Simulation summary

* baddeleyite-type HfO$_{2}$, Mg at the Hf position complexed with Ti at the Hf position, net spin 0 μB at charge 0 and 1 μB at charge -1, in a metastable form at charge 0: HISS (remark: may be a broken-symmetry spin state; one charge is never the lowest (negative U); the host also self-traps holes; such values missed their lab check) vertical excitation energy from the VBM to the defect level, initial charge state 0 2.55 eV
* theta-Al$_{2}$O$_{3}$ (space group C2/m, #12), O monovacancy, on the O site with 3 Al neighbours at a mean 1.79 Å, net spin 0 μB at charge 0 and 1 μB at charge -1: HISS (remark: such values missed their lab check) vertical electron photoionization energy of the defect in charge state -1 1.85 eV, vertical emission energy for radiative hole capture at charge state -1 5.99 eV
* 4H-CSi (space group P6$_{3}$mc, #186), N at the C position complexed with O at the C position, on the hexagonal site of C and the quasi-cubic site of C, net spin 0 μB at charge +1 and 1 μB at charge 0, in a metastable form at charge +1: r²SCAN (remark: one charge is never the lowest (negative U); such energies were too low in their lab check) vertical electron photoionization energy of the defect in charge state 0 1.06 eV, vertical emission energy for radiative hole capture at charge state 0 1.55 eV
* rutile (O$_{2}$Ti), Pd at the Ti position, net spin 1 μB at charge +1 and 0 μB at charge 0: HISS (remark: the same atoms are lower as another defect; depends on the cell's size; the host also self-traps holes; such values missed their lab check) vertical excitation energy from the VBM to the defect level, initial charge state +1 1.96 eV
* bixbyite In$_{2}$O$_{3}$ (space group Ia$\bar{3}$, #206), N at the O position, net spin 1 μB at charge 0 and 0 μB at charge -1: HISS (remark: such values missed their lab check) vertical electron photoionization energy of the defect in charge state -1 2.13 eV
* monoclinic O$_{2}$Zr (space group P2$_{1}$/c, #14), Ga at the Zr position, net spin 3 μB at charge +2 and 2 μB at charge +1: HISS (remark: the same atoms are lower as another defect; the host also self-traps holes; such values missed their lab check) vertical excitation energy from the VBM to the defect level, initial charge state +2 2.16 eV
* wurtzite AlN, P at the Al position, net spin 1 μB at charge -1 and 0 μB at charge -2: r²SCAN (remark: one charge is never the lowest (negative U); such energies were too low in their lab check) vertical electron photoionization energy of the defect in charge state -2 1.76 eV, vertical emission energy for radiative hole capture at charge state -2 3.14 eV